First-principles data

Formula, Space group, System, Theory, Remark, Surface energy [J/m²]
Zn2SnO4, Pbam, "(010) surface, 4.9 Å film", rigid-ion Morse (force field), -, 0.91
B20 CoSi, P213, "(001) surface, 8.8 Å film", GGA-PBE, doubtful: it includes the strain energy of another functional's geometry, 1.89